Calculated properties

With revPBE, we obtain for a Na2CuF4(010) slab in P21/c (t_film = 13.8 Å) an electron affinity of 3.97 eV.
With DFT (PBEsol), we obtain for a substitutional chlorine impurity at the oxygen site (next to 1 Mn and 2 Ru) in RuMnO4 in Cmmm (dopant: Cl, 6.25%) (remark: doubtful) a unit cell dimension a of 6.282 Å, a cell length b of 6.609 Å, a cell length c of 2.920 Å, an average nearest-neighbor distance at the 3-coordinate dopant site of 2.208 Å and an atomic volume change ΔΩ/Ω0 of 4.037 %.
Calculations on HfTiZr2O8 in C222 with hybrid DFT (HSE06) yield a computed band gap of 4.59 eV.
With DFT (PBE), we obtain for Si6CSn2Ge3 in Cm a computed band gap of 0.00 eV.
With DFT (PBE), we obtain for a substitutional barium impurity at the rubidium site in CsRbCl2 in P4/mmm (1-in-8 doping, with +2% equibiaxial strain parallel to (001)) a unit cell dimension a of 4.185 Å, a cell length c of 8.242 Å, an average nearest-neighbor distance at the 8-coordinate dopant site of 3.325 Å and an atomic volume change ΔΩ/Ω0 of 1.104 %.
Calculations on Cd2HgZnTe4 in C2 with DFT (PBE) (remark: doubtful: the gap is so narrow that the bands may be inverted) yield an electron band mass of 0.03 mₑ.
Calculations on a neutral iridium vacancy in rutile-type IrO2 (cell size N_atoms = 24) with vdW-DF-cx yield a density of states within about 0.4 eV of the Fermi energy of 0.545 states/eV per atom.
With r2SCAN+D3(BJ), we obtain for a substitutional cadmium impurity at the aluminum site in Ba2AlTaO6 in P4/mmm (site fraction 1/4) (remark: doubtful: the run may have ended in a false, metastable or unconverged electronic or spin state) a total spin moment per cell of 0.000 μ_B and a maximum spin magnetic moment on a single atom of 0.000 μ_B.
With DFT (LDA), we obtain for As substituting for S (next to 3 Zr) in ZrMoS4 in P-6m2 (1 in 16) a density of states within about 0.4 eV of the Fermi energy of 0.309 states/eV per atom.
Calculations on a substitutional bismuth impurity at the yttrium site in LaYAl2O6 in R32 (site fraction 1/4) with MACE-MPA-0 (machine-learned potential) yield a substitution energy E_sub of 6.16 eV.
Calculations on HfTi2N3 in I4/mmm with WC yield a density of states within about 0.2 eV of the Fermi energy of 0.356 states/eV per atom.
With PET-OMAD-S (machine-learned potential), we obtain for a CuInSSe(11-20) slab in P3m1 (t_film = 4.0 Å) a γ_surf of 0.30 J m-2.
With PBE+D3(BJ), we obtain for a neutral chlorine vacancy (2-fold site) in HfCl4 in P-1 (cell size N_atoms = 30) a mean outward displacement of first-shell atoms from the defect site of -0.042 Å and a maximum displacement of a host atom from its unrelaxed position of 0.766 Å.
Calculations on Fe4Co in R-3m with DFT (PBE) (remark: doubtful) yield a density of states within about 0.2 eV of the Fermi energy of 1.626 states/eV per atom.
Calculations on a (110) film of LaCd (about 11 Å thick) with DFT (LDA) yield a WF of 3.15 eV.
Calculations on a MnPdTe2(10-10) slab in P-3m1 (t_film = 7.1 Å) with DFT (LDA) yield a total magnetic moment per atom of 0.93 μB/atom.